Calculated properties

One N2 molecule in amorphous MgAl2O4 network was studied in transition-state theory on rev-vdW-DF2 on r²SCAN+rVV10 geometries (remark: not checked against measurements; a learned potential made the glass; uncertain by an order of magnitude or more; a real film may be far more permeable; in some cells a lower path may be missing, or what the saddle joins is unconfirmed, or the top is approximate, as no saddle converged, or the gas is partly an ion, which semilocal DFT favours), where its log10 of the permeability in mol/(m s Pa) (dilute gas, 25 °C, median over 5 cells) equals -82.8, its log10 of the permeability in mol/(m s Pa) (dilute gas, 200 °C, median over 5 cells) equals -57.8 and its log10 of the permeability in mol/(m s Pa) (dilute gas, 400 °C, median over 5 cells) equals -45.1.